Computed values

[DFT-PBEsol] Co2Hf3Si4 (space group #12), neutral Co-on-Si antisite defect (Co_{Si}) (3-fold site), 27 atoms per supercell, pure elements as reference: formation energy = 0.43 eV
[DFT-PBEsol] Zr8In2C3N3 (space group #164), neutral missing Zr atom (V_{Zr}) (next to 6 N), 48 atoms per supercell, pure elements as reference: formation energy = 4.32 eV
[DFT (r2SCAN)] ZrRuCo2B (space group P4/mmm), neutral Co vacancy, 30-atom cell, from the pure elements: formation energy = 0.75 eV
[hybrid DFT (HSE06)] Mo2Cr3Fe (space group #166), neutral C in an interstitial position (C_{i}), 24 atoms per supercell, pure elements as reference (remark: doubtful: it includes the strain energy of another functional's geometry): formation energy = 0.67 eV
[DFT (r2SCAN)] ScPd14Ag (space group P4/mmm), neutral Pd vacancy (site 5 of 5), 32-atom cell, from the pure elements: formation energy = 1.32 eV
[DFT (r2SCAN)] Y8InSn5 (space group #82), neutral missing Y atom (V_{Y}) (site 1 of 2), 28 atoms per supercell, pure elements as reference: formation energy = 2.89 eV
[DFT-PBEsol] CaY3Ag4 (space group #123), neutral Y self-interstitial (Y_{i}), 32 atoms per supercell, pure elements as reference: formation energy = 3.13 eV
[hybrid DFT (HSE06)] HgZn5S3Se3 (space group #25), neutral missing Se atom (V_{Se}) (site 1 of 3), 24 atoms per supercell, pure elements as reference (remark: doubtful: it includes the strain energy of another functional's geometry): formation energy = 1.90 eV
[r2SCAN+SOC] ZrAuGa (space group #156), neutral missing Ga atom (V_{Ga}), 54 atoms per supercell, pure elements as reference (remark: doubtful: it includes the strain energy of another functional's geometry): formation energy = 2.64 eV
[DFT-PBEsol] TiRhCoZn (space group #216), neutral Rh-on-Co antisite defect (Rh_{Co}), 32 atoms per supercell, pure elements as reference: formation energy = -0.82 eV
[hybrid DFT (HSE06)] Mg2Pt3Pd8 (space group #2), neutral missing Pd atom (V_{Pd}) (next to 2 Mg, 8 Pd and 2 Pt), 26 atoms per supercell, pure elements as reference (remark: doubtful: it includes the strain energy of another functional's geometry): formation energy = 1.25 eV
[rVV10] InBi2Te4 (space group #166), neutral Bi self-interstitial (Bi_{i}), 28 atoms per supercell, pure elements as reference: formation energy = 1.18 eV
[PET-OMAD-S (machine-learned potential)] Ca2AuZn4Si3 (space group #115), neutral missing Si atom (V_{Si}) (8-fold site), 30 atoms per supercell, pure elements as reference: formation energy = 1.36 eV
[DFT (r2SCAN)] Ni2AgAl3 (space group #156), neutral missing Ni atom (V_{Ni}) (6-fold site), 24 atoms per supercell, pure elements as reference: formation energy = 1.59 eV
[MACE-MPA-0+D3(BJ) (machine-learned potential)] La2Y3LuO9 (space group #156), neutral Li in an interstitial position (Li_{i}), 45 atoms per supercell, pure elements as reference: formation energy = 0.12 eV
[AM05] Mg3Y3IrAgCu (space group #143), neutral Mg-on-Y antisite defect (Mg_{Y}), 27 atoms per supercell, pure elements as reference (remark: doubtful: it includes the strain energy of another functional's geometry): formation energy = 0.87 eV
[DFT (r2SCAN)] Sc3RuAg2 (space group P4/mmm), neutral Sc vacancy (14-fold site), 24-atom cell, from the pure elements: formation energy = 1.86 eV
[hybrid DFT (HSE06)] PbHgZn2Te4 (space group #25), neutral Pb self-interstitial (Pb_{i}), 32 atoms per supercell, pure elements as reference: formation energy = 1.50 eV
[DFT (r2SCAN)] HfPd5Zn (space group #123), neutral Zn-on-Hf antisite defect (Zn_{Hf}), 28 atoms per supercell, pure elements as reference: formation energy = 2.61 eV
[DFT-PBEsol] CsRbK2OI2 (space group #107), neutral Cs-on-Rb antisite defect (Cs_{Rb}), 35 atoms per supercell, pure elements as reference: formation energy = -0.14 eV
[hybrid DFT (HSE06)] In4AlAs4Sb (space group I-4m2), neutral In-on-As antisite (next to 4 In), 30-atom cell, from the pure elements (remark: doubtful: it includes the strain energy of another functional's geometry): formation energy = 2.68 eV
[DFT-PBEsol] Sr3MgY3S8 (space group #166), neutral missing Sr atom (V_{Sr}), 30 atoms per supercell, pure elements as reference: formation energy = 2.79 eV
[hybrid DFT (HSE06)] CdIn2GeN4 (space group I-42m), neutral Cd vacancy, 32-atom cell, from the pure elements (remark: doubtful: it includes the strain energy of another functional's geometry): formation energy = 3.55 eV
[DFT-PBEsol] MgPdGa (space group #187), neutral Ga-on-Pd antisite defect (Ga_{Pd}), 36 atoms per supercell, pure elements as reference (remark: doubtful): formation energy = 1.25 eV